Calculated properties

[hybrid DFT (HSE06)] BaMgSn2O6 (C2/m), temperature: 300: lattice thermal conductivity along the most conductive direction at 300 K from the Boltzmann transport equation with HSE06 = 5.83 W/(m·K), average isotopically pure lattice thermal conductivity at 300 K (BTE, HSE06) = 5.11 W/(m·K), four-phonon scattering fraction for heat-carrying phonons at 300 K (BTE, HSE06) = 8.4 %, phonon mean free path at 50% cumulative lattice thermal conductivity at 300 K (BTE, HSE06) = 16.6 nm, a-axis lattice thermal conductivity at 300 K (BTE, HSE06) = 5.70 W/(m·K), b-axis lattice thermal conductivity at 300 K (HSE06, phonon BTE) = 5.83 W/(m·K)
[hybrid DFT (HSE06)] K2AgGaAs2 (Ibam), temperature: 300: lattice thermal conductivity along the most conductive direction at 300 K from the Boltzmann transport equation with HSE06 = 1.08 W/(m·K), average isotopically pure lattice thermal conductivity at 300 K (BTE, HSE06) = 0.81 W/(m·K), four-phonon scattering fraction for heat-carrying phonons at 300 K (BTE, HSE06) = 14.0 %, phonon mean free path at 50% cumulative lattice thermal conductivity at 300 K (BTE, HSE06) = 14.0 nm, a-axis lattice thermal conductivity at 300 K (BTE, HSE06) = 0.77 W/(m·K), b-axis lattice thermal conductivity at 300 K (HSE06, phonon BTE) = 0.57 W/(m·K)
[hybrid DFT (HSE06)] HfZrTa2O9 (No. 6), temperature: 300: lattice thermal conductivity along the most conductive direction at 300 K from the Boltzmann transport equation with HSE06 = 11.24 W/(m·K), average isotopically pure lattice thermal conductivity at 300 K (BTE, HSE06) = 7.28 W/(m·K), four-phonon scattering fraction for heat-carrying phonons at 300 K (BTE, HSE06) = 10.1 %, phonon mean free path at 50% cumulative lattice thermal conductivity at 300 K (BTE, HSE06) = 17.2 nm, a-axis lattice thermal conductivity at 300 K (BTE, HSE06) = 2.37 W/(m·K), b-axis lattice thermal conductivity at 300 K (HSE06, phonon BTE) = 8.19 W/(m·K)
[hybrid DFT (HSE06)] Y2Hf3N6 (C2/m), temperature: 300: lattice thermal conductivity along the most conductive direction at 300 K from the Boltzmann transport equation with HSE06 = 4.80 W/(m·K), average isotopically pure lattice thermal conductivity at 300 K (BTE, HSE06) = 3.98 W/(m·K), four-phonon scattering fraction for heat-carrying phonons at 300 K (BTE, HSE06) = 18.2 %, phonon mean free path at 50% cumulative lattice thermal conductivity at 300 K (BTE, HSE06) = 9.3 nm, a-axis lattice thermal conductivity at 300 K (BTE, HSE06) = 4.69 W/(m·K), b-axis lattice thermal conductivity at 300 K (HSE06, phonon BTE) = 3.46 W/(m·K)
[hybrid DFT (HSE06)] Y7ScO12 (No. 148), temperature: 300: lattice thermal conductivity along the most conductive direction at 300 K from the Boltzmann transport equation with HSE06 = 12.96 W/(m·K), average isotopically pure lattice thermal conductivity at 300 K (BTE, HSE06) = 12.34 W/(m·K), four-phonon scattering fraction for heat-carrying phonons at 300 K (BTE, HSE06) = 2.1 %, phonon mean free path at 50% cumulative lattice thermal conductivity at 300 K (BTE, HSE06) = 91.2 nm, a-axis lattice thermal conductivity at 300 K (BTE, HSE06) = 12.96 W/(m·K), b-axis lattice thermal conductivity at 300 K (HSE06, phonon BTE) = 12.96 W/(m·K)
[hybrid DFT (HSE06)] gallium nitride (No. 136): lattice thermal conductivity along the most conductive direction at 300 K from the Boltzmann transport equation with HSE06 = 202.07 W/(m·K)
[hybrid DFT (HSE06)] AgInMo2O8 (P2/c), temperature: 300: lattice thermal conductivity along the most conductive direction at 300 K from the Boltzmann transport equation with HSE06 = 2.35 W/(m·K), average isotopically pure lattice thermal conductivity at 300 K (BTE, HSE06) = 1.49 W/(m·K), four-phonon scattering fraction for heat-carrying phonons at 300 K (BTE, HSE06) = 10.9 %, phonon mean free path at 50% cumulative lattice thermal conductivity at 300 K (BTE, HSE06) = 3.9 nm, a-axis lattice thermal conductivity at 300 K (BTE, HSE06) = 0.95 W/(m·K), b-axis lattice thermal conductivity at 300 K (HSE06, phonon BTE) = 1.14 W/(m·K)
[hybrid DFT (HSE06)] Be2GeSiN4 (No. 20): lattice thermal conductivity along the most conductive direction at 300 K from the Boltzmann transport equation with HSE06 = 80.31 W/(m·K)
[hybrid DFT (HSE06)] CuPtO2 (No. 53), temperature: 300 (remark: without scattering by spins): lattice thermal conductivity along the most conductive direction at 300 K from the Boltzmann transport equation with HSE06 = 72.03 W/(m·K), average isotopically pure lattice thermal conductivity at 300 K (BTE, HSE06) = 68.40 W/(m·K), a-axis lattice thermal conductivity at 300 K (BTE, HSE06) = 72.03 W/(m·K), b-axis lattice thermal conductivity at 300 K (HSE06, phonon BTE) = 56.48 W/(m·K), HSE06 κph(300 K) along the crystallographic c axis from the Peierls–Boltzmann equation = 71.41 W/(m·K)
[hybrid DFT (HSE06)] Pt2TiO6 (No. 136), temperature: 300: lattice thermal conductivity along the most conductive direction at 300 K from the Boltzmann transport equation with HSE06 = 40.48 W/(m·K), average isotopically pure lattice thermal conductivity at 300 K (BTE, HSE06) = 34.21 W/(m·K), four-phonon scattering fraction for heat-carrying phonons at 300 K (BTE, HSE06) = 2.8 %, phonon mean free path at 50% cumulative lattice thermal conductivity at 300 K (BTE, HSE06) = 105.6 nm, a-axis lattice thermal conductivity at 300 K (BTE, HSE06) = 30.40 W/(m·K), b-axis lattice thermal conductivity at 300 K (HSE06, phonon BTE) = 30.40 W/(m·K)
[hybrid DFT (HSE06)] Cs2CuP (No. 63), temperature: 300: lattice thermal conductivity along the most conductive direction at 300 K from the Boltzmann transport equation with HSE06 = 0.66 W/(m·K), average isotopically pure lattice thermal conductivity at 300 K (BTE, HSE06) = 0.53 W/(m·K), four-phonon scattering fraction for heat-carrying phonons at 300 K (BTE, HSE06) = 16.0 %, phonon mean free path at 50% cumulative lattice thermal conductivity at 300 K (BTE, HSE06) = 3.9 nm, a-axis lattice thermal conductivity at 300 K (BTE, HSE06) = 0.47 W/(m·K), b-axis lattice thermal conductivity at 300 K (HSE06, phonon BTE) = 0.46 W/(m·K)
[hybrid DFT (HSE06)] CuAu-ordered Ga0.5Al0.5N, temperature: 300: lattice thermal conductivity along the most conductive direction at 300 K from the Boltzmann transport equation with HSE06 = 161.76 W/(m·K), average isotopically pure lattice thermal conductivity at 300 K (BTE, HSE06) = 158.58 W/(m·K), four-phonon scattering fraction for heat-carrying phonons at 300 K (BTE, HSE06) = 2.1 %, phonon mean free path at 50% cumulative lattice thermal conductivity at 300 K (BTE, HSE06) = 340.6 nm, a-axis lattice thermal conductivity at 300 K (BTE, HSE06) = 161.76 W/(m·K), b-axis lattice thermal conductivity at 300 K (HSE06, phonon BTE) = 161.76 W/(m·K)
[hybrid DFT (HSE06)] aluminum arsenate (No. 65), temperature: 300: lattice thermal conductivity along the most conductive direction at 300 K from the Boltzmann transport equation with HSE06 = 70.04 W/(m·K), average isotopically pure lattice thermal conductivity at 300 K (BTE, HSE06) = 49.93 W/(m·K), four-phonon scattering fraction for heat-carrying phonons at 300 K (BTE, HSE06) = 4.3 %, phonon mean free path at 50% cumulative lattice thermal conductivity at 300 K (BTE, HSE06) = 74.2 nm, a-axis lattice thermal conductivity at 300 K (BTE, HSE06) = 25.90 W/(m·K), b-axis lattice thermal conductivity at 300 K (HSE06, phonon BTE) = 53.57 W/(m·K)
[hybrid DFT (HSE06)] ordered Ga0.2Al0.8As (No. 4), temperature: 300: lattice thermal conductivity along the most conductive direction at 300 K from the Boltzmann transport equation with HSE06 = 41.09 W/(m·K), average isotopically pure lattice thermal conductivity at 300 K (BTE, HSE06) = 38.53 W/(m·K), four-phonon scattering fraction for heat-carrying phonons at 300 K (BTE, HSE06) = 10.0 %, phonon mean free path at 50% cumulative lattice thermal conductivity at 300 K (BTE, HSE06) = 412.7 nm, a-axis lattice thermal conductivity at 300 K (BTE, HSE06) = 36.90 W/(m·K), b-axis lattice thermal conductivity at 300 K (HSE06, phonon BTE) = 41.09 W/(m·K)
[hybrid DFT (HSE06)] β-boron oxide, temperature: 300: lattice thermal conductivity along the most conductive direction at 300 K from the Boltzmann transport equation with HSE06 = 127.38 W/(m·K), average isotopically pure lattice thermal conductivity at 300 K (BTE, HSE06) = 123.67 W/(m·K), four-phonon scattering fraction for heat-carrying phonons at 300 K (BTE, HSE06) = 2.3 %, phonon mean free path at 50% cumulative lattice thermal conductivity at 300 K (BTE, HSE06) = 182.5 nm, a-axis lattice thermal conductivity at 300 K (BTE, HSE06) = 127.38 W/(m·K), b-axis lattice thermal conductivity at 300 K (HSE06, phonon BTE) = 108.63 W/(m·K); vs measured: B2O3 (amorphous): thermal conductivity = 0.58 W/(m K) (300 K)
[hybrid DFT (HSE06)] NiPd3O4 (No. 58), temperature: 300 (remark: without scattering by spins): lattice thermal conductivity along the most conductive direction at 300 K from the Boltzmann transport equation with HSE06 = 59.81 W/(m·K), average isotopically pure lattice thermal conductivity at 300 K (BTE, HSE06) = 58.34 W/(m·K), a-axis lattice thermal conductivity at 300 K (BTE, HSE06) = 49.65 W/(m·K), b-axis lattice thermal conductivity at 300 K (HSE06, phonon BTE) = 51.25 W/(m·K), HSE06 κph(300 K) along the crystallographic c axis from the Peierls–Boltzmann equation = 59.81 W/(m·K)
[hybrid DFT (HSE06)] AlWO4 (No. 12), temperature: 300: lattice thermal conductivity along the most conductive direction at 300 K from the Boltzmann transport equation with HSE06 = 44.98 W/(m·K), average isotopically pure lattice thermal conductivity at 300 K (BTE, HSE06) = 32.66 W/(m·K), four-phonon scattering fraction for heat-carrying phonons at 300 K (BTE, HSE06) = 2.6 %, phonon mean free path at 50% cumulative lattice thermal conductivity at 300 K (BTE, HSE06) = 72.3 nm, a-axis lattice thermal conductivity at 300 K (BTE, HSE06) = 24.86 W/(m·K), b-axis lattice thermal conductivity at 300 K (HSE06, phonon BTE) = 44.98 W/(m·K)
[hybrid DFT (HSE06)] Ba6Gd2Te3O18 (P-3), temperature: 300 (remark: without scattering by spins): lattice thermal conductivity along the most conductive direction at 300 K from the Boltzmann transport equation with HSE06 = 1.12 W/(m·K), average isotopically pure lattice thermal conductivity at 300 K (BTE, HSE06) = 1.03 W/(m·K), a-axis lattice thermal conductivity at 300 K (BTE, HSE06) = 1.12 W/(m·K), b-axis lattice thermal conductivity at 300 K (HSE06, phonon BTE) = 1.12 W/(m·K), HSE06 κph(300 K) along the crystallographic c axis from the Peierls–Boltzmann equation = 0.84 W/(m·K)
[hybrid DFT (HSE06)] K2InHf2O2N3 (No. 166), temperature: 300: lattice thermal conductivity along the most conductive direction at 300 K from the Boltzmann transport equation with HSE06 = 15.02 W/(m·K), average isotopically pure lattice thermal conductivity at 300 K (BTE, HSE06) = 11.03 W/(m·K), four-phonon scattering fraction for heat-carrying phonons at 300 K (BTE, HSE06) = 8.5 %, phonon mean free path at 50% cumulative lattice thermal conductivity at 300 K (BTE, HSE06) = 21.5 nm, a-axis lattice thermal conductivity at 300 K (BTE, HSE06) = 15.02 W/(m·K), b-axis lattice thermal conductivity at 300 K (HSE06, phonon BTE) = 15.02 W/(m·K)
[hybrid DFT (HSE06)] SrZnGaSi5As2 (No. 164), temperature: 300: lattice thermal conductivity along the most conductive direction at 300 K from the Boltzmann transport equation with HSE06 = 16.96 W/(m·K), average isotopically pure lattice thermal conductivity at 300 K (BTE, HSE06) = 12.95 W/(m·K), four-phonon scattering fraction for heat-carrying phonons at 300 K (BTE, HSE06) = 11.1 %, phonon mean free path at 50% cumulative lattice thermal conductivity at 300 K (BTE, HSE06) = 31.7 nm, a-axis lattice thermal conductivity at 300 K (BTE, HSE06) = 16.96 W/(m·K), b-axis lattice thermal conductivity at 300 K (HSE06, phonon BTE) = 16.96 W/(m·K)
[hybrid DFT (HSE06)] HfSnO4 (Cmmm), temperature: 300, grain: 20: lattice thermal conductivity along the most conductive direction at 300 K from the Boltzmann transport equation with HSE06 = 48.32 W/(m·K), average isotopically pure lattice thermal conductivity at 300 K (BTE, HSE06) = 34.39 W/(m·K), four-phonon scattering fraction for heat-carrying phonons at 300 K (BTE, HSE06) = 3.4 %, phonon mean free path at 50% cumulative lattice thermal conductivity at 300 K (BTE, HSE06) = 79.2 nm, a-axis lattice thermal conductivity at 300 K (BTE, HSE06) = 27.95 W/(m·K), b-axis lattice thermal conductivity at 300 K (HSE06, phonon BTE) = 25.05 W/(m·K)
[hybrid DFT (HSE06)] Be2SiO4 (I-42d), temperature: 300: lattice thermal conductivity along the most conductive direction at 300 K from the Boltzmann transport equation with HSE06 = 84.85 W/(m·K), average isotopically pure lattice thermal conductivity at 300 K (BTE, HSE06) = 85.37 W/(m·K), four-phonon scattering fraction for heat-carrying phonons at 300 K (BTE, HSE06) = 1.9 %, phonon mean free path at 50% cumulative lattice thermal conductivity at 300 K (BTE, HSE06) = 122.7 nm, a-axis lattice thermal conductivity at 300 K (BTE, HSE06) = 84.85 W/(m·K), b-axis lattice thermal conductivity at 300 K (HSE06, phonon BTE) = 84.85 W/(m·K)
[hybrid DFT (HSE06)] HgHfV2O8 (I-4), temperature: 300: lattice thermal conductivity along the most conductive direction at 300 K from the Boltzmann transport equation with HSE06 = 2.93 W/(m·K), average isotopically pure lattice thermal conductivity at 300 K (BTE, HSE06) = 2.60 W/(m·K), four-phonon scattering fraction for heat-carrying phonons at 300 K (BTE, HSE06) = 5.3 %, phonon mean free path at 50% cumulative lattice thermal conductivity at 300 K (BTE, HSE06) = 9.0 nm, a-axis lattice thermal conductivity at 300 K (BTE, HSE06) = 2.93 W/(m·K), b-axis lattice thermal conductivity at 300 K (HSE06, phonon BTE) = 2.93 W/(m·K)
[hybrid DFT (HSE06)] CuCdPt2O6 (No. 65), temperature: 300 (remark: without scattering by spins, k-mesh untested): lattice thermal conductivity along the most conductive direction at 300 K from the Boltzmann transport equation with HSE06 = 53.93 W/(m·K), average isotopically pure lattice thermal conductivity at 300 K (BTE, HSE06) = 35.67 W/(m·K), a-axis lattice thermal conductivity at 300 K (BTE, HSE06) = 28.35 W/(m·K), b-axis lattice thermal conductivity at 300 K (HSE06, phonon BTE) = 21.80 W/(m·K), HSE06 κph(300 K) along the crystallographic c axis from the Peierls–Boltzmann equation = 53.93 W/(m·K)
[hybrid DFT (HSE06)] CuBO3 (No. 62), temperature: 300: lattice thermal conductivity along the most conductive direction at 300 K from the Boltzmann transport equation with HSE06 = 4.36 W/(m·K), average isotopically pure lattice thermal conductivity at 300 K (BTE, HSE06) = 3.69 W/(m·K), four-phonon scattering fraction for heat-carrying phonons at 300 K (BTE, HSE06) = 36.9 %, phonon mean free path at 50% cumulative lattice thermal conductivity at 300 K (BTE, HSE06) = 9.6 nm, a-axis lattice thermal conductivity at 300 K (BTE, HSE06) = 2.90 W/(m·K), b-axis lattice thermal conductivity at 300 K (HSE06, phonon BTE) = 4.36 W/(m·K)
[hybrid DFT (HSE06)] MgSc2O4 (Fd-3m), temperature: 300: lattice thermal conductivity along the most conductive direction at 300 K from the Boltzmann transport equation with HSE06 = 23.13 W/(m·K), average isotopically pure lattice thermal conductivity at 300 K (BTE, HSE06) = 23.29 W/(m·K), four-phonon scattering fraction for heat-carrying phonons at 300 K (BTE, HSE06) = 3.4 %, phonon mean free path at 50% cumulative lattice thermal conductivity at 300 K (BTE, HSE06) = 112.8 nm, a-axis lattice thermal conductivity at 300 K (BTE, HSE06) = 23.13 W/(m·K), b-axis lattice thermal conductivity at 300 K (HSE06, phonon BTE) = 23.13 W/(m·K)
[hybrid DFT (HSE06)] zinc metaborate (No. 82), temperature: 300, grain: 20: lattice thermal conductivity along the most conductive direction at 300 K from the Boltzmann transport equation with HSE06 = 29.68 W/(m·K), average isotopically pure lattice thermal conductivity at 300 K (BTE, HSE06) = 30.59 W/(m·K), four-phonon scattering fraction for heat-carrying phonons at 300 K (BTE, HSE06) = 3.9 %, phonon mean free path at 50% cumulative lattice thermal conductivity at 300 K (BTE, HSE06) = 235.4 nm, a-axis lattice thermal conductivity at 300 K (BTE, HSE06) = 29.09 W/(m·K), b-axis lattice thermal conductivity at 300 K (HSE06, phonon BTE) = 29.09 W/(m·K)
[hybrid DFT (HSE06)] behierite (tantalum borate), temperature: 300: lattice thermal conductivity along the most conductive direction at 300 K from the Boltzmann transport equation with HSE06 = 55.58 W/(m·K), average isotopically pure lattice thermal conductivity at 300 K (BTE, HSE06) = 48.55 W/(m·K), four-phonon scattering fraction for heat-carrying phonons at 300 K (BTE, HSE06) = 2.6 %, phonon mean free path at 50% cumulative lattice thermal conductivity at 300 K (BTE, HSE06) = 194.9 nm, a-axis lattice thermal conductivity at 300 K (BTE, HSE06) = 44.77 W/(m·K), b-axis lattice thermal conductivity at 300 K (HSE06, phonon BTE) = 44.77 W/(m·K)
[hybrid DFT (HSE06)] B3 zinc oxide, temperature: 300, grain: 20: lattice thermal conductivity along the most conductive direction at 300 K from the Boltzmann transport equation with HSE06 = 59.80 W/(m·K), average isotopically pure lattice thermal conductivity at 300 K (BTE, HSE06) = 67.10 W/(m·K), four-phonon scattering fraction for heat-carrying phonons at 300 K (BTE, HSE06) = 11.3 %, phonon mean free path at 50% cumulative lattice thermal conductivity at 300 K (BTE, HSE06) = 154.0 nm, a-axis lattice thermal conductivity at 300 K (BTE, HSE06) = 59.80 W/(m·K), b-axis lattice thermal conductivity at 300 K (HSE06, phonon BTE) = 59.80 W/(m·K); vs measured: ZnO (wurtzite, P63mc): thermal conductivity = 60 W/(m K) (in the basal plane)
[hybrid DFT (HSE06)] Mg4V2O9 (P-3c1): lattice thermal conductivity along the most conductive direction at 300 K from the Boltzmann transport equation with HSE06 = 5.42 W/(m·K)
[hybrid DFT (HSE06)] Al5C3N (No. 194): lattice thermal conductivity along the most conductive direction at 300 K from the Boltzmann transport equation with HSE06 = 17.93 W/(m·K)
[hybrid DFT (HSE06)] ZnTcO3 (No. 161), temperature: 300 (remark: without scattering by spins): lattice thermal conductivity along the most conductive direction at 300 K from the Boltzmann transport equation with HSE06 = 7.17 W/(m·K), average isotopically pure lattice thermal conductivity at 300 K (BTE, HSE06) = 6.18 W/(m·K), a-axis lattice thermal conductivity at 300 K (BTE, HSE06) = 5.59 W/(m·K), b-axis lattice thermal conductivity at 300 K (HSE06, phonon BTE) = 5.59 W/(m·K), HSE06 κph(300 K) along the crystallographic c axis from the Peierls–Boltzmann equation = 7.17 W/(m·K)